optB88-vdW+SOC gives YPd₂Al₃ (space group No. 191) a density of states within about 0.2 eV of the Fermi level of 0.424 states/eV per atom.
DFT-LDA predicts that CsTlZn₂P₂ (space group No. 164) has a formation energy of -0.24 eV/atom.
r2SCAN meta-GGA predicts that HfTaC₂ (space group No. 166) ((10-10) biaxial strain, ε∥ = -3%, ε⊥ = 0) has a density of states within about 0.2 eV of the Fermi level of 0.247 states/eV per atom, a mean Fermi velocity of 8.079 10⁵ m/s and a mean in-plane stress, positive in tension of -25.72 GPa.
Stillinger-Weber (force field) gives HgCd4Se2Te3 (space group R3m) a bulk modulus of 46 GPa.
optB88-vdW gives C₄H₄I₂ZnN₂ (space group No. 74) (3 GPa) an electron effective mass of 1.08 m_e.
DFT (PBEsol) gives NaO₂Br (space group No. 15) (with the lattice vectors of NaO₂Cl) an electron effective mass of 0.70 m_e.
r2SCAN meta-GGA gives Pt4Ni3 (space group R3) (spins ferromagnetic) a lattice constant a of 7.075 Å, a lattice constant c of 6.581 Å, a density of 16.70 g/cm³ and a mean distance to the nearest neighbour of 2.624 Å.
r2SCAN meta-GGA gives Sn3GeO8 (space group Pmmm) (+1% biaxial strain in the (010) plane) an electron effective mass of 0.20 m_e.